{"compound": "ZrHfO4", "space_group": "Pmmm", "method": "SevenNet-0 (machine-learned potential)", "formation energy from the elements [eV per atom]": -3.4}
{"compound": "FeCoSi", "space_group": "P3m1", "method": "PET-OMat-S (machine-learned potential)", "formation energy from the elements [eV per atom]": -0.4}
{"compound": "PdNiSrGe", "space_group": "P-6m2, hexagonal", "method": "DFT-r2SCAN", "formation energy from the elements [eV per atom]": -0.5}
{"compound": "Ir3Pt5Co2Si5", "space_group": "R3m, rhombohedral", "method": "DFT-PBEsol", "formation energy from the elements [eV per atom]": -0.1}
{"compound": "Mo3VSe5Te3", "space_group": "P3m1, trigonal", "method": "DFT-HSE06", "remark": "doubtful: it includes the strain energy of another functional's geometry", "formation energy from the elements [eV per atom]": -0.4}
{"compound": "InBa", "space_group": "I4/mmm, tetragonal", "method": "DFT-r2SCAN", "formation energy from the elements [eV per atom]": -0.6}
{"compound": "NbTaPbBaO6", "space_group": "F-43m, cubic", "method": "MACE-MPA-0 (machine-learned potential)", "formation energy from the elements [eV per atom]": -2.6}
{"compound": "W2TiSe6", "space_group": "P-6m2", "method": "DFT-HSE06", "remark": "doubtful: it includes the strain energy of another functional's geometry", "formation energy from the elements [eV per atom]": -0.8}
{"compound": "V2CrSi6", "space_group": "C222", "method": "PET-OMat-S (machine-learned potential)", "formation energy from the elements [eV per atom]": -0.4}
{"compound": "Sn4PbS5", "space_group": "I4, tetragonal", "method": "WC", "remark": "doubtful: it includes the strain energy of another functional's geometry", "formation energy from the elements [eV per atom]": -0.5}
{"compound": "Pb2NbTiAs2", "space_group": "P4mm, tetragonal", "method": "PET-OMAD-S (machine-learned potential)", "formation energy from the elements [eV per atom]": 0.1}
{"compound": "PbIn2", "space_group": "Fm-3m, cubic", "method": "PET-OMat-S (machine-learned potential)", "formation energy from the elements [eV per atom]": 0.1}
{"compound": "Na2SnS2Te", "space_group": "Imm2", "method": "DFT-HSE06", "formation energy from the elements [eV per atom]": -0.8}
{"compound": "Ga6Co5Os", "space_group": "Immm, orthorhombic", "method": "PET-OMat-S (machine-learned potential)", "formation energy from the elements [eV per atom]": -0.2}
{"compound": "B2Al2P3Sb", "space_group": "Cm", "method": "DFT-HSE06", "formation energy from the elements [eV per atom]": -0.2}
{"compound": "Al5NiWTa", "space_group": "Pmm2, orthorhombic", "method": "SCAN", "remark": "doubtful: it includes the strain energy of another functional's geometry", "formation energy from the elements [eV per atom]": -0.3}
{"compound": "BiSbS4", "space_group": "P1, triclinic", "system": "P1 atomic arrangement with 50% mixed pairs", "method": "rev-vdW-DF2", "formation energy from the elements [eV per atom]": -0.4}
{"compound": "In4ZnMgO8", "space_group": "Amm2, orthorhombic", "method": "DFT (LDA)", "remark": "doubtful: it includes the strain energy of another functional's geometry", "formation energy from the elements [eV per atom]": -1.9}
{"compound": "Zr2Nb4TaMoGe4", "space_group": "I4mm", "method": "AM05", "remark": "doubtful: it includes the strain energy of another functional's geometry", "formation energy from the elements [eV per atom]": -0.5}
{"compound": "Bi2NiRuTi2", "space_group": "I-42d, tetragonal", "method": "DFT-r2SCAN", "formation energy from the elements [eV per atom]": -0.4}
{"compound": "In6N2P3As", "space_group": "Cm, monoclinic", "method": "DFT-r2SCAN", "formation energy from the elements [eV per atom]": -0.2}
{"compound": "SbGa2NAs2", "space_group": "Imm2, orthorhombic", "method": "DFT-HSE06", "remark": "doubtful: it includes the strain energy of another functional's geometry", "formation energy from the elements [eV per atom]": 0.1}
{"compound": "TlSrO3", "space_group": "Pm-3m, cubic", "method": "MACE-MPA-0 (machine-learned potential)", "formation energy from the elements [eV per atom]": -1.4}
{"compound": "Pb2NaYS4", "space_group": "P2/m, monoclinic", "method": "SCAN+rVV10", "formation energy from the elements [eV per atom]": -1.4}